{"formula": "In2Ga3P2Sb3 (010) surface", "sg": "Cm", "case": "8.5 Å film", "xc": "vdW-DF3-opt1", "electron affinity χ [eV]": 4.07}
{"formula": "Sc5PS4", "sg": "Immm", "xc": "optB88-vdW", "remark": "doubtful: it includes the strain energy of another functional's geometry", "formation energy per atom [eV atom⁻¹]": -2.13}
{"formula": "Ta3Ru4Al", "sg": "R-3m", "case": "Mn_Ta center (8-fold site), 1 in 12", "xc": "HSE06", "density of states within about 0.4 eV of the Fermi energy [states/eV per atom]": 0.412, "largest atomic spin magnetic moment [Bohr magnetons]": 4.307}
{"formula": "Ca2SnO4", "sg": "Pbam", "case": "Zr substituting for Sn, 1 in 4", "xc": "r²SCANh", "computed largest gap near E_F [eV]": 4.428, "computed HOMO-LUMO energy gap ΔE_HL [eV]": 4.428, "experiment": "undoped Ca2SnO4 (Pbam): band gap = 5.05 eV"}
{"formula": "BaSrFe2O6", "sg": "P4/mmm", "case": "neutral V_Ba center, 40-atom cell", "xc": "AM05", "density of states within about 0.4 eV of the Fermi energy [states/eV per atom]": 0.350, "near-E_F spin polarization [%]": -21.85, "largest atomic spin magnetic moment [Bohr magnetons]": 2.921}
{"formula": "Fe5Pt (11-20) surface", "sg": "R-3m", "case": "7.7 Å film", "xc": "PBEsol", "remark": "not the ground state", "magnetic moment [μB per atom]": 2.34}
{"formula": "Pd2AuCu3 (110) surface", "sg": "P4/mmm", "case": "6.4 Å film", "xc": "r²SCAN+rVV10", "density of states within about 0.2 eV of the Fermi energy [states/eV per atom]": 0.328}
{"formula": "Cd4Hg3S5Se2", "sg": "Cm", "case": "As_S center (site 4 of 5), 1 in 15", "xc": "MS-B86bl", "remark": "doubtful: it includes the strain energy of another functional's geometry", "ΔE_sub [eV]": 1.14}
{"formula": "BaMnIrAs2 (100) surface", "sg": "I-4m2", "case": "7.9 Å film", "xc": "r2SCAN", "remark": "not the ground state", "E_surf [J m⁻²]": 0.73}
{"formula": "HfZrIr2Ni2", "sg": "Pm", "xc": "PET-OMat-S (machine-learned potential)", "HfIrNi–ZrIrNi mixing energy (Cmcm endmembers as reference) [meV/atom]": 0.424}
{"formula": "VIrO5", "sg": "C2/c", "xc": "vdW-DF", "density of states within about 0.4 eV of the Fermi energy [states/eV per atom]": 0.455}
{"formula": "lead zirconate (100) surface", "sg": "P21/c", "case": "13.9 Å film", "xc": "r2SCAN", "E_surf [J m⁻²]": 0.46}
{"formula": "Mg2CdZnO4 (100) surface", "sg": "I-42m", "case": "11.8 Å film", "xc": "vdW-DF2", "ionization potential (IP) [eV]": 6.57}
{"formula": "Ti4MoC4 (001) surface", "sg": "I4/m", "case": "8.6 Å film", "xc": "PBEsol", "work function φ [eV]": 4.06}
{"formula": "Ba2As", "case": "(100) slab, about 10 Å thick, with Ca for the outermost Ba", "xc": "PBEsol", "work function φ [eV]": 2.08}
{"formula": "BeAg2SnS4", "sg": "I-42m", "case": "Si_Sn center, 1 in 4", "xc": "PBEsol", "ΔE_sub [eV]": -0.59}